Computed values

compound	symmetry	system	method	remark	ratio to the clean film's ballistic conductance (along the same crystal direction)
orthorhombic titanium disilicide	Fddd	free-standing 1.07 nm thick (001) film, axes chosen so that a < b < c, 5-atomic-layer slab, ordered hydrogen overlayer on the upper surface, coverage 5.1 atoms nm⁻², 300 K, current in the [100] direction	PBEsol on rescaled r²SCAN geometries	not checked against measurements; for the clean film: functionals differ widely on its moments	0.842
cubic nickel disilicide	Fm-3m	free-standing 0.62 nm thick (111) film, 6 atomic layers thick, terminated on each side by Si 0.78 Å above the next Ni plane before relaxation, ordered top-side N adsorption at 8×10¹⁴ atoms/cm², [10-1] transport at 300 K	RPBE on rescaled r²SCAN geometries	not checked against measurements; for the clean film: a slightly lower magnetic state may exist	0.618
Ir	Fm-3m	free-standing 0.68 nm thick (110) film, 5 atomic layers, with 9.5 O atoms/nm² adsorbed in an ordered layer on the top face, 300 K, current along [001]	DFT (r2SCAN)	not checked against measurements; for the clean film: magnetic here, unlike the bulk, perhaps spuriously; for the clean film: functionals differ widely on its moments	0.526